Simulation summary

Sn2GeSi (I-42d), neutral Ge vacancy, 32-atom cell, from the pure elements
functional: PET-OMAD-S (machine-learned potential)
formation enthalpy: 1.6 eV

MoRu2Si(110) (#123), 4.0 Å film
functional: DFT (PBEsol)
specific surface energy: 2.8 J m-2

InAl4As3Sb2(100) (#5), 9.4 Å film
functional: HSEsol
calculated Eg: 1.3 eV

Sr2HfPtO6 (#12), In replacing Hf, 1 in 4
functional: r2SCAN meta-GGA
unit-cell parameter a: 9.822 angstrom
unit-cell parameter b: 5.659 angstrom
c lattice constant: 5.736 angstrom
average distance from the impurity site to the 6 nearest atoms: 2.115 angstrom
relative variation of the volume per atom: 0.325 %

TiCrN2 (#164)
functional: OFR2
remark: not the ground state
electronic DOS in a window of about ±0.4 eV centered on the Fermi energy: 0.431 states/eV per atom
electron spin polarization in an energy window around EF: 25.08 %
max. atomic spin moment ms: 2.773 μB

KCdBiCl6 (#149)
functional: MACE-MPA-0 (machine-learned potential)
wavenumber of the lowest-lying optical phonon at the Brillouin zone centre (negative if imaginary): 37.04 cm⁻¹

CsKNa2SeTe (P4mm)
functional: r2SCAN meta-GGA
volume: 35 Å³ per atom

Zr2In(001) (#12), 13.8 Å film
functional: r2SCAN meta-GGA
electronic DOS in a window of about ±0.2 eV centered on the Fermi energy: 0.928 states/eV per atom

HfZr2N(11-20) (#166), 9.6 Å film
functional: HSE06 hybrid DFT
WF: 3.1 eV

Heusler FeCo2Ge (Fm-3m)
functional: BEEF-vdW
electronic DOS in a window of about ±0.4 eV centered on the Fermi energy: 1.068 states/eV per atom
electron spin polarization in an energy window around EF: -66.45 %
max. atomic spin moment ms: 2.864 μB

Ru3Ir(11-20) (#187), 6.7 Å film
functional: DFT (PBEsol)
electronic DOS in a window of about ±0.2 eV centered on the Fermi energy: 1.282 states/eV per atom

Al9Ni4Pt2 (R3)
functional: MACE-MPA-0 (machine-learned potential)
ΔHf: -0.7 eV/atom

pilsenite (Bi4Te3), Mg replacing Bi (3-fold site), 1 in 16
functional: HSE06 hybrid DFT
calculated electronic gap between occupied and empty levels: 0.000 eV

In5Ga2Sn4 (#12), neutral Ga-site vacancy, 33-atom cell
functional: r²SCAN+D3(BJ)-ATM
electronic DOS in a window of about ±0.4 eV centered on the Fermi energy: 0.444 states/eV per atom

Y6ZnSe5 (#12), neutral Zn self-interstitial, 36-atom cell, from the pure elements
functional: BEEF-vdW
remark: doubtful: it includes the strain energy of another functional's geometry
formation enthalpy: 3.0 eV

LaAlGeO5 (#15), H replacing O (3-fold site), 1 in 20
functional: r2SCAN meta-GGA
unit-cell parameter a: 6.655 angstrom
unit-cell parameter b: 8.956 angstrom
c lattice constant: 6.962 angstrom
average distance from the impurity site to the 2 nearest atoms: 1.882 angstrom
relative variation of the volume per atom: 0.844 %

Mo3S3I (#148), Se replacing I, 1 in 4
functional: r2SCAN meta-GGA
unit-cell parameter a: 9.646 angstrom
c lattice constant: 10.53 angstrom
average distance from the impurity site to the 3 nearest atoms: 2.555 angstrom
relative variation of the volume per atom: -1.977 %

Ir2Ni3Cu3Al8 (#99)
functional: HSE06 hybrid DFT
electronic DOS in a window of about ±0.4 eV centered on the Fermi energy: 0.257 states/eV per atom

aluminum thiophosphate (#12)
functional: HSE06+D3
calculated Eg (direct): 3.367 eV

MgPdGa (P-62m), (10-10) surface, 8.5 Å film
functional: r²SCAN+SOC
WF: 4.2 eV

Pd2NiAu (#166)
functional: EAM (force field)
incompressibility: 171 GPa

MnCoFePt5Pd2Ni2 (#6)
functional: MACE-MPA-0 (machine-learned potential)
incompressibility: 198 GPa

silicon carbide, P replacing Si in a sheet, 6.25% P
functional: TASK
cell spin magnetic moment: 1 μB
max. atomic spin moment ms: 0.257 μB

Au2Cu2Sn(100) (#127), 3.5 Å film
functional: DFT (PBEsol)
specific surface energy: 1.1 J m-2